Compound; Theory; Remark; log10 of the reaction efficiency k/k_coll at 100 °C in the high-pressure limit; log10 of the reaction efficiency k/k_coll at 200 °C in the high-pressure limit; log10 of the reaction efficiency k/k_coll at 300 °C in the high-pressure limit; log10 of the reaction efficiency k/k_coll at 400 °C in the high-pressure limit
gas-phase reaction In(CH3)Cl2 + HCl → InCl3 + CH4; transition-state theory with Eckart tunneling on ωB97M-V//ωB97X-D3(BJ); this method missed its lab check on rates; -12.1; -10.5; -9.4; -8.6